Simulation summary

Calculations on H_i in low-density a-InGaZnO₄ (ρ = 5.24 g/cm³) (sample mean) with HSE (remark: a learned potential made the glass; the activation energy is too high, to judge by measurements) yield a long-range migration enthalpy Em from the ground-state site, q = +1 of 1.34 eV.